DFT results

crystal  space group  case  theory  remark  result
β-Si₃N₄(0001) with 6.0 NH₂/nm² and 6.0 NH/nm²  -  band of the scissor of NH2 bonded to Si (4 modes per cell) at the reacting site before the step Ru(chd)(CO)3 → Ru(chd)(CO)2* + CO (chd = 1,3-cyclohexadiene), supercell cross-section 1.5 nm²  rev-vdW-DF2  not checked against measurements  out-of-plane IR intensity per cell 120 km/mol
quartz (silica)  No. 154  Ir at the Si position (Ir_Si), charge -1, spin 1, about C2 symmetry, nucleus: Ir with 4 O at 1.94 to 1.95 Å, part of the defect and with the most spin  DD-PBE0 on HSE06 geometries  transition-metal guests' couplings missed their lab check; the orbital term is left out, and may be large; the isotropic part lacks core polarization  anisotropic ¹⁹³Ir hyperfine constant b (A∥ = a + 2b) 7.52 MHz
surface step Si₃H₈(ads) → SiH₃SiH₂(ads) + SiH₃(ads) on Ni/Si-terminated NiSi(111) with a preadsorbed CH₂CHCH₂ coverage of 1.7 nm⁻²  -  cell cross-section 1.16 nm^2  harmonic transition-state theory on rev-vdW-DF2  this method missed its lab check on clean surfaces' barriers; getting through the layer probably has a higher barrier; the saddle is mainly another motion than the bond's breaking  log₁₀ of the forward rate constant k_f (s⁻¹) at 200 °C 9.6; log₁₀ of the forward rate constant k_f (s⁻¹) at 300 °C 9.7; log₁₀ of the forward rate constant k_f (s⁻¹) at 400 °C 9.8; log10 of the reverse rate constant in s⁻¹ at 300 °C, per site at unit coverages -1.6; log10 of the unblocked reaction probability per gas-surface encounter at 300 °C (no blocking by the layer) -1.6
aqueous cleavage of the Si-N bond of Si(OPO(OH)2)(OH)2-NHSiH3 (a cluster model of nitride in phosphoric acid) by two HF  -  3 additional explicit water molecules, 1 M preassociated etchant, associative pathway  ωB97M-V/SMD//B3LYP-D4  this method missed its lab check; ωB97M-V's Si-N barriers are far below those from measured etch rates  in vacuo electronic energy contribution to the free energy of activation at 25 °C 10.8 kJ mol⁻¹; continuum solvation contribution to the Gibbs energy of activation at 25 °C 9.5 kJ mol⁻¹; zero-point correction to the Gibbs free energy barrier at 25 °C 5.3 kJ mol⁻¹; thermal enthalpy correction to ΔG‡ (excluding ZPE) at 25 °C -2.3 kJ mol⁻¹; −TΔS‡ at 25 °C 6.1 kJ mol⁻¹
CHC(O)CHC(O)O adsorbed on the Rh(100) surface  -  -  rev-vdW-DF2  this method missed its lab check  formation energy relative to CH₄(g), H₂O(g) and H₂(g) 4.65 eV
elementary step Ru(CH₂CHCHCH₂)(CO)₃* → Ru(CO)₃* + CH₂CHCHCH₂* over Ru(0001) in the presence of 7.5 preadsorbed NH species per nm²  -  cell cross-section 1.59 nm^2  r2SCAN+rVV10//rev-vdW-DF2  the same calculation in rev-vdW-DF2 missed its lab check on clean surfaces' barriers; the layer has a lower arrangement that the search missed; no saddle, and the path may rise further  maximum energy along the proposed reaction path, relative to the gas-phase reactant -2.10 eV
MoC  P-6m2  Au migration by the vacancy mechanism, on C's site, paired with a vacancy of C  RPBE on r2SCAN geometries  not checked against measurements; an upper bound; activation energies built on it missed their lab check  migration energy in the (001) plane 2.85 eV; upper-bound activation energy for migration in three dimensions 3.96 eV; highest saddle-point energy for solute jumps, relative to the most stable solute–vacancy pair 1.75 eV
amorphous In-Zn oxide (In:Zn = 2:1)  -  In atom (bonded to 5 O; 3.19 Å from the defect) at an O vacancy holding two H (charge +2; as one H on metal and a hydroxyl; the missing O was bonded to 2 In and 2 Zn; nearest metals Zn at 2.2 Å, In at 2.2 Å, Zn at 2.3 Å, In at 2.6 Å and In at 2.9 Å)  r2SCAN  such values missed their lab check, which had only other elements; a learned potential made the glass; includes a lasting rearrangement of the glass  ¹¹⁵In nuclear quadrupole coupling constant (C_Q) 224 MHz; EFG asymmetry parameter η 0.75
I adatom on Ir(111) with a preadsorbed N,N′-dimethylacetamidinate coverage of 2.5 nm⁻²  -  1.61 nm² cell, Me-amd: N,N'-dimethylacetamidinate  optB88-vdW//rev-vdW-DF2  the same calculation in rev-vdW-DF2 missed its lab check on clean surfaces  chemisorption or physisorption energy (negative if bound) -2.93 eV
cubic boron nitride  -  Cl at the N position (Cl_N), neutral defects, 1 × 10²⁰ cm⁻³, 300 K, RTA  r2SCAN + T-matrix and Boltzmann transport  this method missed its lab check  frequency below which phonons carry 50% of the heat 5.4 THz; MFP below which phonons contribute 50% of the lattice thermal conductivity 600 nm
fluorinated (001) surface of monoclinic HfO₂ with a bridging F coverage of 7.6 nm⁻²  -  O atom (in C2H5O; bonded to C, and to Hf of the surface) of reacted Si(OEt)4 (split into C6H15O3Si (on Hf and O) and C2H5O (on Hf)), areal coverage of 0.95 per square nanometer  PBEsol ΔSCF on r2SCAN+rVV10 geometries  not checked against measurements; one of several forms of this termination; the surface is metastable, as it has a lower form; other products may be lower  O 1s binding energy minus that of O attached to C and Si in gas-phase Si(OC2H5)4 -1.11 eV
alpha-Al2O3  R-3c  interstitial Pt, net spin 1 μB at charge -1 and 0 μB at charge -2, in a metastable form at charge -1  DD-r2SCAN + one-dimensional multiphonon theory with HSE06 coupling  one charge is never the lowest (negative U); one vibration describes it poorly; depends on where the coupling is taken; such values missed their lab check badly, and real capture can be far faster  direct nonradiative multiphonon electron capture cross section at T = 300 K, initial charge state -1 4.8e-23 cm²